* ferroelectric orthorhombic HfO2, defect pair of a substitutional Ti impurity at the Hf site and a substitutional F impurity at the O site, charge +2, spin 1/2, on the O site with 3 Hf at a mean 2.10 Å, about C1 symmetry, nucleus: Hf with 7 O at 2.02 to 2.33 Å, 2.33 Å from the atom with the most spin: PBEsol on HSE06 geometries (remark: hardly checked against measurements for such a metal; the electron may be partly the host's own; the isotropic part lacks core polarization) isotropic hyperfine coupling constant of ¹⁷⁷Hf -6.03 MHz, dipolar ¹⁷⁷Hf hyperfine coupling constant T (A∥ = a_iso + 2T) 0.50 MHz